Formula, Space group, System, Method, Remark, Result
zinc-blende silicon carbide, -, "Si vacancy, q = +2, without phonon-carrier scattering", r2SCAN + T-matrix and Boltzmann transport, "this method missed its lab check on dopants that give free carriers; the defect's scattering is probably a little low; may not be converged in the phonon mesh; the change in the bonds probably reaches beyond the atoms calculated; rough, as it's largely extrapolated to long waves; rough, as its electronic state depends on the k-points; a lower structure may have been missed; this charge state may not be the stable one", "k_L (300 K, defect conc. 1e21 cm⁻³) 63.2 W/mK"
silicon, -, "substitutional O (O_Si), off-site O (O_i-vacancy-like), q = -1, spin moment 1 μ_B per defect, n_def = 1×10²⁰ cm⁻³, carrier scattering not included", PBEsol (partly with r2SCAN force constants) + T-matrix and Boltzmann transport, "the same calculation in r2SCAN missed its lab check on dopants that give free carriers; leaves out scattering by the defect's spin or reorientation; from a small supercell, whose images affect the defect strongly; rough, as an atom is too loosely held to be harmonic; sensitive to a small gap between the defect's levels", "k_L (T = 300 K, boundary scattering length 20 nm) 10.1 W/mK; k_L (T = 300 K, boundary scattering length 100 nm) 16.2 W/mK; k_L (T = 300 K, boundary scattering length 1000 nm) 22.5 W/mK"
cubic diamond (carbon), -, "F at an interstitial site (F_i), zero net charge, N↑ − N↓ = 1", HSE06 (partly with r2SCAN force constants) + T-matrix and Boltzmann transport, "the same calculation in r2SCAN missed its lab check; leaves out scattering by the defect's spin or reorientation; from a small supercell, whose images affect the defect strongly; rough, as an atom is too loosely held to be harmonic", "phonon thermal conductivity at 300 K and a defect density of 1 × 10¹⁷ cm⁻³ 2600 W/mK; 300 K lattice thermal conductivity at a defect density of 1E18 cm-3 2470 W/mK; k_L (300 K, defect conc. 1e19 cm⁻³) 1970 W/mK; lattice contribution to the thermal conductivity at 300 K with 1 × 10²⁰ defects per cm³ 900 W/mK; k_L (300 K, defect conc. 1e21 cm⁻³) 222 W/mK"
aluminum nitride, -, "substitutional B on the Al site (B_Al), charge state 0, defect concentration 1×10²⁰ cm⁻³, orientational average", HSE06 (partly with r2SCAN force constants) + T-matrix and Boltzmann transport, the same calculation in r2SCAN missed its lab check, "phonon thermal conductivity at 300 K with the defect's mass mismatch but unchanged force constants 293 W/mK; κ_L (300 K, defect IFC perturbation only) 266 W/mK"
c-boron nitride, -, "substitutional Ta on the B site (Ta_B), q = +2, n_def = 1 × 10²⁰ cm⁻³, no scattering by free carriers", PBEsol (partly with r2SCAN force constants) + T-matrix and Boltzmann transport, "the same calculation in r2SCAN missed its lab check on dopants that give free carriers; the defect's scattering is probably a little low; from a small supercell, whose images affect the defect strongly", "k_L (T = 300 K, boundary scattering length 20 nm) 55.1 W/mK; k_L (T = 300 K, boundary scattering length 100 nm) 126 W/mK; k_L (T = 300 K, boundary scattering length 1000 nm) 195 W/mK"
α-Al2O3, R-3c, "C on Al's site, neutral, 1 unpaired electron, C relaxed off the site, 1e20 defects/cm³, averaged over directions", PBEsol (partly with r2SCAN force constants) + T-matrix and Boltzmann transport, the same calculation in r2SCAN missed its lab check; leaves out scattering by the defect's spin or reorientation, "phonon thermal conductivity at 300 K with the defect's mass mismatch but unchanged force constants 35.7 W/mK; κ_L (300 K, defect IFC perturbation only) 30.4 W/mK"
ZnInGaO4, R3m, "As on Zn's site, ordered model, charge +3, no free-carrier scattering, averaged over directions", r2SCAN + T-matrix and Boltzmann transport, "this method missed its lab check on dopants that give free carriers; the defect's scattering is probably a little low; the real, disordered material conducts heat much less well", "phonon thermal conductivity at 300 K and a defect density of 1 × 10¹⁷ cm⁻³ 24.7 W/mK; 300 K lattice thermal conductivity at a defect density of 1E18 cm-3 24.5 W/mK; k_L (300 K, defect conc. 1e19 cm⁻³) 22.9 W/mK; lattice contribution to the thermal conductivity at 300 K with 1 × 10²⁰ defects per cm³ 16.8 W/mK; k_L (300 K, defect conc. 1e21 cm⁻³) 8.91 W/mK"
beta-gallium(III) oxide, -, "substitutional Sb on the Ga site (Sb_Ga), octahedral Ga site, +2 charge state, free-carrier scattering neglected, directionally averaged", PBEsol (partly with r2SCAN force constants) + T-matrix and Boltzmann transport, the same calculation in r2SCAN missed its lab check on dopants that give free carriers; the defect's scattering is probably a little low, "phonon thermal conductivity at 300 K and a defect density of 1 × 10¹⁷ cm⁻³ 17.0 W/mK; 300 K lattice thermal conductivity at a defect density of 1E18 cm-3 16.9 W/mK; k_L (300 K, defect conc. 1e19 cm⁻³) 16.8 W/mK; lattice contribution to the thermal conductivity at 300 K with 1 × 10²⁰ defects per cm³ 15.5 W/mK; k_L (300 K, defect conc. 1e21 cm⁻³) 10.4 W/mK"
α-beryllia, -, "substitutional Cl on the O site (Cl_O), defect charge +1, conc. 1E20 cm-3, w/o free-carrier scattering, directional avg.", HSE06 (partly with r2SCAN force constants) + T-matrix and Boltzmann transport, the same calculation in r2SCAN missed its lab check on dopants that give free carriers, phonon thermal conductivity at 300 K with the defect's mass mismatch but unchanged force constants 255 W/mK